Simulation summary

When unstrained SiC (2H, P63mc) is measured, the band gap is 3.2 eV. According to HSE06, wurtzite SiC ([1-100]–[11-20] shear strain: +3%) has a theoretical electronic band gap of 3.16 eV.

According to vdW-DF2, cubic hafnium copper sulfide HfCu<sub>3</sub>S<sub>4</sub> (space group #215) (remark: without LO-TO splitting) has a highest-frequency Γ mode without LO–TO splitting of 347 cm⁻¹.

At the r²SCAN level, V2Mn (space group I4/mmm) (-1.5% biaxial strain in the (110) plane, other dimensions held) shows a lowest optical phonon frequency at Γ (imaginary shown as negative) of 240.0 cm⁻¹.

At the rev-vdW-DF2 level, Hg3ZnSeTe3 (space group Pmm2) (+2.4% biaxial strain in the (001) plane) shows an E(ε) − E(0) of 4.060 meV atom⁻¹ and a mean biaxial stress (tension positive) of 0.753 GPa.

According to SevenNet-0 (machine-learned potential), Zr2NbC (space group P-6m2) has a ΔH<sub>f</sub> of -0.41 eV/atom.

At the r²SCAN level, trigonal Zn<sub>2</sub>MgSSe<sub>2</sub> (space group #156) (lattice parameters set to MgCd<sub>2</sub>SSe<sub>2</sub> values) shows a mean nearest-neighbour distance of 2.444 Å and a ⟨d⟩ from the Zn site to its 6 NNs of 2.814 Å.

According to WC, orthorhombic YCuIn<sub>3</sub> intermetallic (space group #42) has an electronic density of states near the Fermi level (within about 0.4 eV) of 0.287 states/eV per atom.

According to PBEsol, tetragonal In<sub>2</sub>SbTe (space group #123) has a bulk modulus B of 54 GPa.

At the MS2 level, rhombohedral barium copper germanide BaCuGe<sub>2</sub> (space group #166) (lattice parameters set to BaPdGe<sub>2</sub> values) (remark: doubtful: the average over energy may be far from the value at the Fermi level itself, and can even change the other way) shows an electronic density of states near the Fermi level (within about 0.2 eV) of 0.509 states/eV per atom.

At the r²SCAN level, tetragonal potassium telluride K<sub>2</sub>Te (space group #129) (remark: without LO-TO splitting) shows a highest-frequency Γ mode without LO–TO splitting of 150 cm⁻¹.

According to r²SCAN, NiAlGe (space group F-43m) (+2.4% uniaxial strain along [110]) has a volumetric mass density of 5.953 g cm⁻³, a mean nearest-neighbour distance of 2.417 Å, a shortest Ni–neighbor distance in the first coordination shell of 2.417 Å, a maximum distance from Ni to its first-shell neighbors of 2.443 Å and a mean ε<sub>trans</sub> of -0.636 %.

According to HSE06, Sc2SnP (space group R-3m) has an elastic Debye temperature θ<sub>D</sub> of 370.9 K.

At the PET-MAD-S 1.6 (machine-learned potential) level, tetragonal Sn<sub>2</sub>Ca<sub>2</sub>SiP (space group #99) shows a polycrystalline shear modulus in the Voigt-Reuss-Hill approximation of 20.12 GPa, a Young's modulus (Voigt–Reuss–Hill average) of 51.92 GPa, an elastic stiffness coefficient c<sub>11</sub> of 61.48 GPa, an elastic stiffness coefficient c<sub>12</sub> of 51.29 GPa, an elastic stiffness coefficient c<sub>13</sub> of 14.60 GPa and an elastic stiffness coefficient c<sub>33</sub> of 88.00 GPa.

At the r²SCAN level, orthorhombic ZnHg<sub>3</sub>S<sub>2</sub>Te<sub>2</sub> (space group #25) (+1.2% (001) biaxial strain) (remark: without LO-TO splitting) shows a highest-frequency Γ mode without LO–TO splitting of 246 cm⁻¹.

According to HISS, tetragonal RuCu<sub>8</sub> intermetallic (space group #139) (pressurized to 12 GPa) has a theoretical electronic band gap of 0.00 eV.

According to MS-B86bl, ZnAl5 (space group P-1) has an atomic volume of 16.2 A^3/atom.

According to PBEsol, tetragonal Mg<sub>4</sub>SSe<sub>2</sub>Te (space group #115) (+0.8% strain applied along the [110] axis) has a lowest optical phonon frequency at Γ (imaginary shown as negative) of 47.58 cm⁻¹, an ε<sub>∞</sub> (isotropic average) of 4.924 and a n<sub>∞</sub> (orientational average) of 2.219.

At the PBEsol level, tetragonal Y<sub>3</sub>FeNi<sub>2</sub> intermetallic (space group #123) shows an atomic volume of 18.2 A^3/atom.

According to r²SCAN, Ti2TaRe3 (space group P3m1) has a ΔH<sub>f</sub> of -0.37 eV/atom.

According to r2SCAN+D3(BJ)-ATM, tetragonal NaLaOSe (space group #129) has an atomic volume of 21.0 A^3/atom.

According to RS-DDH, rhombohedral CsO<sub>3</sub>Cl (space group #160) has a theoretical electronic band gap of 9.11 eV.

According to r2SCAN+rVV10, tetragonal hafnium titanium nickel germanide HfTiNi<sub>2</sub>Ge<sub>4</sub> (space group #99) has a theoretical electronic band gap of 0.00 eV.

At the PBEsol level, monoclinic SnMnCu<sub>2</sub>TeSe<sub>3</sub> (space group #8) shows a bulk modulus B of 60 GPa.

At the r²SCAN level, hexagonal molybdenum gallium carbide Mo<sub>2</sub>GaC (space group #187) shows an electronic density of states near the Fermi level (within about 0.2 eV) of 0.565 states/eV per atom, a Fermi velocity averaged over the Fermi surface of 3.868 10⁵ m/s, a free-carrier plasma energy averaged over all directions of 4.545 eV, a basal-plane Drude plasma energy ħω_p of 5.083 eV, a Drude plasma energy ħω_p along the c axis of 3.207 eV and a ρ × λ (directional average) of 11.02 10⁻¹⁶ Ω m².